| Crystal | Method | Remark | Result |
|---|---|---|---|
| gas-phase reaction Sn(tBu)(NMe2)3 → Sn(NMe2)3 + tBu | a collision-limit estimate on r2SCAN-D4//PBE0-D3(BJ) | not checked against measurements | log10 k∞ (s⁻¹), upper bound, 200 °C 2.9; log10 k∞ (s⁻¹), upper bound, 300 °C 5.9; log10 k∞ (s⁻¹), upper bound, 400 °C 8.1 |
| gas-phase reaction HfCl3(NCO) → HfCl3 + NCO | a collision-limit estimate on ωB97M-V//PBE0-D3(BJ) | not checked against measurements | log10 k∞ (s⁻¹), upper bound, 200 °C -38.3; log10 k∞ (s⁻¹), upper bound, 300 °C -28.4; log10 k∞ (s⁻¹), upper bound, 400 °C -21.5 |
| gas-phase reaction [GaMe2(OAc)]2 → 2 GaMe2(OAc) | a collision-limit estimate on CCSD(T)//PBE0-D3(BJ) | not checked against measurements | log10 k∞ (s⁻¹), upper bound, 200 °C 10.9; log10 k∞ (s⁻¹), upper bound, 300 °C 12.4 |
| gas-phase reaction Mo(iPr)Cl5 → MoCl5 + iPr | a collision-limit estimate on CCSD(T)//PBE0-D3(BJ) | not checked against measurements | log10 k∞ (s⁻¹), upper bound, 200 °C 11.3; log10 k∞ (s⁻¹), upper bound, 300 °C 12.8 |